Calculated properties

Calculations on an interstitial Zn atom in amorphous hydrogenated silicon nitride, a-SiN:H, containing 20 at.% H (charge 0, mean over cells' lowest sites) with PBEsol on r²SCAN geometries (remark: not checked against measurements; the glass is a bond-switching model; the guest binds to a flaw of the glass in some cells) yield a solution energy (against bulk Zn) of 0.95 eV and a solution energy (against a free Zn atom) of -0.64 eV.
Calculations on wurtzite-structure Al₀.₈₃Sc₀.₁₇N with 6.25% anion-site occupancy by oxygen and 2.08% charge-compensating metal-site vacancies (stress-free, one quasi-random Al39Sc8N45O3 cell, single domain) with PBEsol (remark: the same calculation in r2SCAN+rVV10 missed its lab check) yield a piezoelectric constant d33 of 15.2 pm/V, a piezoelectric constant d31 of -5.5 pm/V, a piezoelectric constant d15 of -3.0 pm/V and a piezoelectric constant d33,f of a clamped film (along c) of 9.74 pm/V.
With LC-ωPBE-D3(BJ)/SMD//B3LYP-D4 with no outer waters, we obtain for the aqueous equilibrium [Ce(H2O)8]³⁺ + C10H12N2O8⁴⁻ ⇌ [Ce(C10H12N2O8)(H2O)2]⁻ + 6 H2O (ligand, in any protonation state: ethylenediaminetetraacetate) (remark: the same calculation in ωB97M-V/SMD missed its lab check; the method's mean absolute error on like measurements is 8.8 log units) a log10 of the binding constant at 25 °C of 46.8.
With RPBE, we obtain for a single Rh adatom at a B step (with a triangular microfacet), with Co in every second site of its edge, of Rh(111) (remark: the same calculation in r2SCAN+rVV10 missed its lab check on barriers; the added element's arrangement is assumed) a hopping barrier on the upper terrace of 0.174 eV, a hopping barrier along the step's foot of 0.549 eV, a barrier for descending the step by a hop, from its upper edge of 0.470 eV, a Ehrlich-Schwoebel barrier by a hop (descent saddle less terrace saddle) of 0.164 eV, a barrier for descending the step by exchange, from its upper edge of 0.165 eV and a Ehrlich-Schwoebel barrier by exchange (descent saddle less terrace saddle) of -0.141 eV.